Computed values

At the DFT-r2SCAN level, lanthanum yttrium manganese silicide (LaYMn2Si2) (space group P4mm) shows an electronic density of states at the Fermi level N(EF) of 0.53 per eV per atom.

According to r²SCAN shifted to the HSE06 gap, Ag5 Br2 F3 (space group C2/m) has a RI (long-wavelength limit) of 2.12, an optical permittivity ε_opt of 4.47, a 589 nm refractive index of 2.23, a Δn (long-wavelength limit) of 0.084, a double refraction for 589 nm light of 0.123 and an optical absorption edge at 1 μm⁻¹ (direct transitions only) of 2.08 eV.

According to DFT-r2SCAN, PuNiGa intermetallic (space group P-62m) has a number of electrons in occupied 6d states per Pu atom of 2.6, a Pu 6d-band center vs. EF (occupied states) of -2.85 eV, a number of electrons in occupied 5f states per Pu atom of 5.3, a Pu 5f-band center vs. EF (occupied states) of -1.28 eV, a number of electrons in occupied 3d states per Ni atom of 8.8 and a Ni 3d-band center vs. EF (occupied states) of -2.21 eV.

According to DFT-HSE06, lithium silver mercury fluoride (Li2AgHgF6) (space group P1) has a calculated Eg of 2.84 eV.

At the DFT-r2SCAN level, CaNi2RuGa4 intermetallic (space group R-3m) shows an interband ε2 at 3 eV of 8.0 and an interband ε2 at 5 eV of 9.1.

According to DFT-r2SCAN, hafnium zirconium titanium nitride (Hf2ZrTiN) (space group P4/mmm) has a wavelength at the reflectance minimum of 440 nm and a reflectivity at the dip of 44 %.

According to DFT-r2SCAN, TiNb3Cr8 intermetallic (space group P3m1) has an electronic density of states at the Fermi level N(EF) of 0.63 per eV per atom.

According to DFT-r2SCAN, Sr2Mg3In4 (space group Cmce) has an average QTAIM atomic volume of Sr of 22.1 Å^3, an average QTAIM atomic volume of Mg of 10.4 Å^3 and an average QTAIM atomic volume of In of 43.7 Å^3.

According to DFT-r2SCAN, V4Cr3Fe intermetallic (space group P4/mmm) has an average volume per atom of 12.6 Å³/atom.

According to DFT-HSE06, RbCr2F12 (space group P1) has a calculated Eg of 0.10 eV.

At the DFT-r2SCAN level, strontium zinc osmium oxide (Sr6ZnOs2O12) (space group C2/m) shows an electron band mass of 10.00 m_0.

At the DFT-r2SCAN level, perovskite ScRhO3 shows an average Sc Bader charge of 2.10 e, an average Rh Bader charge of 1.34 e and an average O Bader charge of -1.15 e.